First-principles data

Task: estimate the HSE result for the complex formed by a vacant B site and a C substitutional on B in BN (No. 216) (charge 0, spin 1, about Cs symmetry, nucleus: B with 4 N at 1.51 to 1.58 Å, 1.51 Å from the atom with the most spin) (remark: in a test radical the isotropic part was over 25% off the all-electron value).
Answer: isotropic ¹¹B hyperfine coupling a -8.57 MHz and axial ¹¹B hyperfine coupling b (A∥ = a + 2b) 1.16 MHz